## Co6N (P-31m), spins ferromagnetic
MGGAC results
near-Fermi-level density of states (DOS, window half-width ≈ 0.2 eV): 0.825 states/eV per atom
spin polarization near the Fermi level: -56.33 %
max. atomic spin moment m_s: 1.926 μB

## Cu3Pd5 (P4/mmm), on the lattice of Au5Cu3
optB88-vdW results
near-Fermi-level density of states (DOS, window half-width ≈ 0.2 eV): 1.228 states/eV per atom

## CuPdZr2 (P4/mmm), +2% uniaxial strain along [110]
DFT (PBEsol) results
near-Fermi-level density of states (DOS, window half-width ≈ 0.2 eV): 1.040 states/eV per atom
average Fermi velocity: 3.587 10⁵ m/s
strain energy E_s: 1.905 meV/atom
uniaxial normal stress (compression negative): 1.816 GPa

## Ru8Pt (I4/mmm)
GAM results
near-Fermi-level density of states (DOS, window half-width ≈ 0.2 eV): 1.142 states/eV per atom

## Ru3WNbV (P4mm)
DFT-LDA results
near-Fermi-level density of states (DOS, window half-width ≈ 0.2 eV): 0.981 states/eV per atom

## Ga2PdF5 (P4/mmm)
r2SCAN meta-GGA results
near-Fermi-level density of states (DOS, window half-width ≈ 0.2 eV): 0.066 states/eV per atom

## Rh2NiAl4 (R-3m), -4.5% biaxial strain in the (0001) plane
r2SCAN+SOC results
near-Fermi-level density of states (DOS, window half-width ≈ 0.2 eV): 0.246 states/eV per atom

## Pt6FeCr (P4/mmm)
PBEsol+SOC results
near-Fermi-level density of states (DOS, window half-width ≈ 0.2 eV): 1.225 states/eV per atom
max. atomic spin moment m_s: 3.195 μB
magnitude of the largest atomic orbital magnetic moment: 0.137 μB

## Ga2Al (I4/mmm)
DFT-LDA results
near-Fermi-level density of states (DOS, window half-width ≈ 0.2 eV): 0.383 states/eV per atom
average Fermi velocity: 12.44 10⁵ m/s

## HfZrTaSe6 (P3m1)
v2-sregTM results
near-Fermi-level density of states (DOS, window half-width ≈ 0.2 eV): 0.320 states/eV per atom

## CuCo4Ru2 (R3m)
DFT (PBEsol) results
near-Fermi-level density of states (DOS, window half-width ≈ 0.2 eV): 1.307 states/eV per atom
spin polarization near the Fermi level: -24.27 %
max. atomic spin moment m_s: 1.619 μB

## V5Se4 (I4/m), +4.5% uniaxial strain along [100], other dimensions held
DFT (PBEsol) results
near-Fermi-level density of states (DOS, window half-width ≈ 0.2 eV): 0.736 states/eV per atom
strain energy E_s: 17.49 meV/atom
uniaxial normal stress (compression negative): 8.061 GPa

## Cr6IrRh (Pm-3), +2% biaxial strain in the (001) plane
AM05 results
near-Fermi-level density of states (DOS, window half-width ≈ 0.2 eV): 1.600 states/eV per atom

## BiAu2AgSr4 (R-3m)
SOGGA11 results
near-Fermi-level density of states (DOS, window half-width ≈ 0.2 eV): 0.459 states/eV per atom

## AlIn3O (Pm-3m)
r2SCAN meta-GGA results
near-Fermi-level density of states (DOS, window half-width ≈ 0.2 eV): 0.535 states/eV per atom

## AuMgB4 (P6/mmm)
MS2 results
near-Fermi-level density of states (DOS, window half-width ≈ 0.2 eV): 0.258 states/eV per atom

## GaSe (I4/mmm)
HSE06 hybrid DFT results
near-Fermi-level density of states (DOS, window half-width ≈ 0.2 eV): 0.056 states/eV per atom

## Ni5Li (P-62m)
r2SCAN meta-GGA results
near-Fermi-level density of states (DOS, window half-width ≈ 0.2 eV): 1.206 states/eV per atom
spin polarization near the Fermi level: -75.68 %
max. atomic spin moment m_s: 0.758 μB

## NiNb3W2 (Pmmm)
DFT (PBEsol) results
near-Fermi-level density of states (DOS, window half-width ≈ 0.2 eV): 0.839 states/eV per atom

## Ti4GeC2Se (P-6m2), on the lattice of Ti4SnC2Se
v2-sregTM results
near-Fermi-level density of states (DOS, window half-width ≈ 0.2 eV): 0.442 states/eV per atom

## TaYGe (I4/mmm)
WC results
near-Fermi-level density of states (DOS, window half-width ≈ 0.2 eV): 1.022 states/eV per atom

## W2Ni2Si3Ge (P4mm), +3% shear strain between [100] and [001]
GAM results
near-Fermi-level density of states (DOS, window half-width ≈ 0.2 eV): 0.717 states/eV per atom
strain energy E_s: 3.936 meV/atom
tangential stress: 3.484 GPa

## LaPdAs (P-6m2)
LDA (VWN) results
near-Fermi-level density of states (DOS, window half-width ≈ 0.2 eV): 0.324 states/eV per atom
average Fermi velocity: 3.316 10⁵ m/s

## Zr2Ta3Cr (R-3m), +2.4% uniaxial strain along [1-100]
HSEsol results
near-Fermi-level density of states (DOS, window half-width ≈ 0.2 eV): 0.750 states/eV per atom

## CuBa2P2 (Cmc21), +4.5% shear strain between [100] and [001]
DFT (PBEsol) results
near-Fermi-level density of states (DOS, window half-width ≈ 0.2 eV): 0.616 states/eV per atom
strain energy E_s: 3.059 meV/atom
tangential stress: 0.756 GPa

## MoMg6 (Fm-3m)
r2SCAN meta-GGA results
near-Fermi-level density of states (DOS, window half-width ≈ 0.2 eV): 0.979 states/eV per atom
VRH shear modulus G: 22.59 GPa
Young's modulus (Voigt–Reuss–Hill average): 59.34 GPa
elastic constant C11: 70.27 GPa
elastic constant C12: 44.45 GPa
elastic constant C44: 32.85 GPa

## GaRh2Mn (I4/mmm)
TASK results
near-Fermi-level density of states (DOS, window half-width ≈ 0.2 eV): 0.408 states/eV per atom
average Fermi velocity: 5.288 10⁵ m/s
spin polarization near the Fermi level: 37.95 %
max. atomic spin moment m_s: 4.114 μB

## Fe3As (P63/mmc)
r2SCAN meta-GGA results
near-Fermi-level density of states (DOS, window half-width ≈ 0.2 eV): 0.476 states/eV per atom
spin polarization near the Fermi level: -30.34 %
VRH shear modulus G: 46.65 GPa
Young's modulus (Voigt–Reuss–Hill average): 125.8 GPa
max. atomic spin moment m_s: 2.788 μB
energy relative to the Pm-3m phase: 33.42 meV/atom

## Ce3GeN (Pm-3m)
r2SCAN meta-GGA results
near-Fermi-level density of states (DOS, window half-width ≈ 0.2 eV): 1.440 states/eV per atom
spin polarization near the Fermi level: 46.03 %
max. atomic spin moment m_s: 0.844 μB

## Zn3Cu4 (Immm), at 7.5 GPa
r2SCAN+rVV10 results
near-Fermi-level density of states (DOS, window half-width ≈ 0.2 eV): 0.248 states/eV per atom

## InBi2 (P6/mmm), +1.6% uniaxial strain along [1-100]
rev-vdW-DF2 results
near-Fermi-level density of states (DOS, window half-width ≈ 0.2 eV): 0.509 states/eV per atom
average Fermi velocity: 10.11 10⁵ m/s

## Ni2KSe2 (I4/mmm), on the lattice of KNi2S2
DFT-LDA results
near-Fermi-level density of states (DOS, window half-width ≈ 0.2 eV): 1.011 states/eV per atom